* titanium tantalum nitride (TiTaN2) in No. 141, neutral missing tantalum atom, reconstructed geometry, one Ti leaves its site to form an antisite Ti_Ta, μ_Ta = μ(pure Ta): RPBE on rescaled r²SCAN geometries (remark: not checked against measurements; the real crystal is probably full of vacancies, unlike this ideal one) formation energy E_f -0.42 eV